formula	symmetry	system	measured	functional	remark	result
fluorcaphite (Ca4FO12P3Sr)	-	300 K	-	r²SCAN	-	median MFP of heat-carrying phonons 11 nm; median velocity of the phonons responsible for heat conduction 3.2 km/s; τ_median of heat-conducting phonons 3.6 ps
BaCu2Sb2	No. 129	-	-	r²SCAN	-	phonon energy at 50% accumulation of the 77 K electrical resistivity 10 meV
Gd2O5Ti	No. 14	-	-	r2SCAN and HSE06	-	electronic part of the relative permittivity (εel) 3.82; ionic dielectric constant 9.65; refr. index 1.95; double refraction 0.116; reflectivity below the band gap 0.104; electronic polarizability 13.3 Å³ per formula unit
beta′-AgZn	-	-	-	r²SCAN	-	Raman scattering efficiency of the most intense mode 0 ×10⁻⁹ per cm per sr; total Raman efficiency S_tot 0 ×10⁻⁹ per cm per sr
CuC2NH2Br	No. 2	negative charge carriers (e⁻)	-	HSE06 + spin-orbit coupling	-	peak thermoelectric power factor per relaxation time at 300 K 9.8 ×10¹⁰ W/(m K² s); peak thermoelectric power factor per relaxation time at 600 K 14 ×10¹⁰ W/(m K² s); peak thermoelectric power factor per relaxation time at 900 K 14 ×10¹⁰ W/(m K² s)
La6Al2SiS14	P3	-	-	r²SCAN	signs depend on the cell's orientation	r33 -1.16 pm/V; r11 -0.54 pm/V; r22 -0.27 pm/V; r13 -0.08 pm/V; r41 0.05 pm/V; r51 -0.03 pm/V
F5Ge2O	No. 12	holes in the valence band	-	r2SCAN + spin-orbit coupling	-	peak thermoelectric power factor per relaxation time at 300 K 20 ×10¹⁰ W/(m K² s); peak thermoelectric power factor per relaxation time at 600 K 27 ×10¹⁰ W/(m K² s); peak thermoelectric power factor per relaxation time at 900 K 28 ×10¹⁰ W/(m K² s)
AlLaO6Pt	No. 149	-	-	r²SCAN	-	mean phonon frequency ⟨ω⟩ for La atoms 101 1/cm; mean phonon frequency ⟨ω⟩ for Pt atoms 199 1/cm; mean phonon frequency ⟨ω⟩ for Al atoms 379 1/cm; mean phonon frequency ⟨ω⟩ for O atoms 432 1/cm
rock-salt scandium mononitride	No. 225	-	linear thermal expansion coefficient 8.1 10⁻⁶/K (Debye-Scherrer X-ray diffraction)	r²SCAN	-	mean CLTE (100 K) 2.5 ppm/°C; mean CLTE (200 K) 6.2 ppm/°C; mean CLTE (300 K) 7.9 ppm/°C; mean CLTE (400 K) 8.8 ppm/°C; mean CLTE (500 K) 9.2 ppm/°C; mean CLTE (700 K) 9.6 ppm/°C
2H ε-gallium(II) selenide	-	600 K	-	r2SCAN+rVV10	-	phonon thermal conductivity in the a direction inside one 100 nm grain 6.9 W/m-K; intragranular κ_lat along the b axis (grain size 100 nm) 6.9 W/m-K; c-axis lattice thermal conductivity of a single 100 nm grain 0.49 W/m-K
B6Ba3H2O13	No. 7	-	-	r²SCAN	signs depend on the cell's orientation	r23 0.25 pm/V; r51 -0.15 pm/V; r62 -0.11 pm/V; r13 -0.10 pm/V
Ta2Ir2GaSb	I-42d	at 600 K	-	r²SCAN	-	median MFP of heat-carrying phonons 36 nm; median velocity of the phonons responsible for heat conduction 2.4 km/s; τ_median of heat-conducting phonons 13 ps